DFT results

formula, space group, case, method, remark, result
(110) face of bare tantalum, -, "ordered monolayer of the thiol C12H10S (R-SH → RS* + ½ H2, R = biphenyl-4-yl), molecular coverage 5.21 nm⁻², 2 per periodic cell", optB88-vdW on rev-vdW-DF2 geometries, not checked against measurements, monolayer formation energy per molecule from the uncoated substrate and the vapor (negative values favorable) -3.30 eV
amorphous phase of In-Ga-Zn-O with 2:2:1 cation stoichiometry, -, "O atom (neighbours Ga at 1.86 Å (which has 4 O), Ga at 1.88 Å (4 O), In at 2.18 Å (5 O)), quenched structure 6, no defects, broadening of 1 eV, energy axis shifted so the ZnO peak matches experiment", LAK with a full core hole on r²SCAN geometries, such values missed their lab check; a learned potential made the glass, "O K-edge onset energy (σ = 0.25 Mb) 532.41 eV; E_centroid (O K-edge XAS, 528–548 eV) 538.74 eV; location of the 1st of 3 maxima in the O K-edge absorption cross-section 535.1 eV; energy of the 2nd of 3 peaks in the O K-edge XANES 537.8 eV; O K-edge XANES peak position (peak 3 of 3) 546.4 eV"
SiC, "P6_3mc, no. 186", "primary C recoil, 4H polytype, PKA on one of the inequivalent sites, coordinated by 4 Si, 192-atom supercell at 0 K, recoil direction about 3° from [10-10] and 59° from the direction to a bonded neighbor, impact parameter 0.7 Å with the Si atom 3.5 Å ahead", r²SCAN molecular dynamics, -, maximum PKA displacement at a recoil energy of 32.6 eV 6.27 Å; maximum PKA displacement at a recoil energy of 35.7 eV 5.34 Å
"aqueous conversion of [Ce(H2PO4)3(H2O)6] (tricapped trigonal prismatic, doublet, ligand bound by 3 phosphoryl O, protonated at phosphoryl O ×6) to [Ce(H2PO4)3(H2O)4] (pentagonal bipyramidal, doublet, ligand bound by 3 phosphoryl O, protonated at phosphoryl O ×6)", -, "balanced by liquid water; ligand, in any protonation state: phosphate", r²SCAN-D4/SMD//B3LYP-D4 with no outer waters, "not checked against measurements; Ce's f orbital was held fixed, which can move it by several kJ/mol", standard-state Gibbs free energy change (25 °C) 16.7 kJ mol⁻¹
amorphous phase of In-Ga-Zn-O with 1:4:1 cation stoichiometry, -, "In atom (bonded to 5 O; 3.68 Å from the defect) at an O vacancy (charge +2; the missing O was bonded to 2 Ga and 1 Zn; nearest metals Ga at 1.9 Å, Zn at 2.1 Å, Ga at 2.6 Å, Ga at 3.4 Å and Ga at 3.4 Å)", r²SCAN, "not checked against measurements; a learned potential made the glass; includes a lasting rearrangement of the glass; without the cell's charged background, about 0.2 eV higher per unit of positive charge; with the core hole its sign may differ", initial-state ΔBE(In 1s) vs. the In mean in the defect-free film -0.25 eV; change in the atom's initial-state In 1s binding energy on introducing the defect 0.19 eV
gas-phase dissociative electron attachment e⁻ + LaCl2(NEt2) → LaCl(NEt2)⁻ (rearranged) + Cl, -, -, PBE0-D3(BJ)//ωB97X-D3(BJ), not checked against measurements, thermochemical threshold at 0 K 4.48 eV
amorphous Ga-Zn-O with Ga:Zn = 1:1, -, "O atom (bonded to 1 Ga and 2 Zn; 3.25 Å from the defect) at an O vacancy (charge +2; the missing O was bonded to 3 Ga; nearest metals Ga at 1.8 Å, Ga at 1.8 Å, Ga at 2.3 Å, Zn at 3.3 Å and Zn at 3.4 Å)", LAK on r²SCAN geometries, such values missed their lab check; a learned potential made the glass; includes a lasting rearrangement of the glass, ¹⁷O QCC (C_Q) 5.04 MHz
the reactant complex of the gas-phase reaction MoO2Br2 + Si(OH)3(Si(OH)3) → MoO2(Si(OH)3)Br + SiBr(OH)3, -, "singlet; second reactant: a molecular model of an oxygen vacancy, which is an Si-Si bond; surface modeled: silica", ωB97X-D3(BJ), -, "Mo–Br distance (bond broken in the reaction) 2.53 Å; Mayer bond order (MBO) of the Mo–Br bond cleaved during the reaction 0.80; Si···Si separation for the bond broken by the reaction 2.32 Å; MBO(Si–Si), bond broken by the reaction 0.89; separation of the molybdenum and silicon atoms between which the reaction forms a bond 3.59 Å; Mo-Si MBO (bond formed on reaction) 0.00"